OH-terminated α-cristobalite SiO<sub>2</sub>(101) with 4.9 single Si-OH groups per nm², band of the Si-O stretch of OH bonded to Si (mixed with the motion of the slab's own bonds; the lower in wavenumber of 2 such; one mode per cell) at the reacting site after the step O-H* + HfCl4 → O-HfCl3* + HCl, slab model with a cell area of 1.6 nm² by rev-vdW-DF2 (remark: the product may have lower forms) -> bond length averaged over the stretching bonds 1.647 Å